First-principles data

We ran GGA-PBEsol on the (11-1) surface of Co6Ir4Zn2Ga7Al in C2/m and found that its specific surface energy is 2.1 J m-2.
We ran HSE on O7 Pb1 Sm2 Zr1 in Ama2, orthorhombic (remark: 4f levels left out) and found that its computed direct gap E<sub>g</sub>^dir is 3.82 eV.
We ran r2SCAN+rVV10 on the (001) surface of AgCu2NbTe4 in P-42m and found that its specific surface energy is 0.5 J m-2.
We ran HSE on Bi1 Cs3 O3 in P2<sub>1</sub>3, cubic and found that its computed band gap is 4.3 eV.
When As2 Ba1 Zn2 in P-3m1, trigonal (elements: metals) is calculated with r²SCAN, the minimum site-exchange energy of two unlike atoms is 3.15 eV.
We ran r²SCAN on Ga1 Po2 Rb1 in C2/c, monoclinic and found that its crystal density is 5.81 g cm⁻³, its energy above the lowest-energy combination of other phases is -43 meV atom⁻¹ and its cohesive energy is 2.65 eV/atom.
We ran HSE on h-boron nitride and found that its computed band gap is 5.5 eV. Experiment gives it a band gap of 5.9 eV (h-BN, approximate).
We ran r2SCAN+rVV10 on H1 Hf20 K1 Te8 in P1, triclinic and found that its average volume per atom is 24 Å³ per atom.
When a (112) slab of Ga1 Ni2 Si2 in I4/mmm, tetragonal (without spin polarization) is calculated with r²SCAN, the workfunction is 4.4 eV.
When Co2 Mg5 N14 Ti7 in C2/m, monoclinic is calculated with r²SCAN, the bulk modulus B<sub>0</sub> is 216 GPa.
When Li1 Mg1 Ni1 Zn3 in R3m, rhombohedral is calculated with HSE, the E<sub>f</sub> is -0.2 eV/atom.
When a (10-10) slab of Al1 La3 N1 in P6<sub>3</sub>/mmc, hexagonal is calculated with r²SCAN, the workfunction is 2.8 eV.